* SrCa2Mg6N6 (space group P-3m1): r2SCAN with independent particles and HSE06's gap ion-clamped dielectric constant within the independent-particle approximation (IPA) 4.91, Abbe no. 13.3, variation of the optical absorption onset with polarisation 0.06 eV, photovoltaic efficiency limit for an absorber thickness of 500 nm 3.3 %, α at λ = 589 nm 0.00 per μm
* hexagonal Ag3Tl7 (space group No. 186): r2SCAN meta-GGA magnetic moment 0.00 μB per atom
* tetragonal RbMg2Bi2 (space group No. 139): r2SCAN+rVV10 magnetic moment 0.00 μB per atom
* monoclinic InSnF3 (space group No. 14): r2SCAN meta-GGA ΔH_f -2.15 eV per atom
* trigonal CaGeAsBr3 (space group No. 156): r2SCAN+rVV10 electron effective mass m* 0.15 m_e
* orthorhombic Mg2Tl (space group No. 62): r2SCAN meta-GGA mass density 6.11 g/cc, energy relative to competing phases -2 meV/atom, cohesive energy (E_coh) 1.89 eV per atom, Fermi-level density of states 0.34 per eV per atom; vs experiment: Mg2Tl (Fe2P type, P-62m): density 6.05 g/cm³ (powder, X-ray density)
* tetragonal Sc2TiN3 (space group No. 139): r2SCAN meta-GGA ΔH_f -2.08 eV per atom
* tetragonal ZrCu4Al8 (space group No. 139): DFT (PBE) mass density 4.82 g/cc, energy relative to competing phases 38 meV/atom, cohesive energy (E_coh) 3.93 eV per atom, Fermi-level density of states 0.31 per eV per atom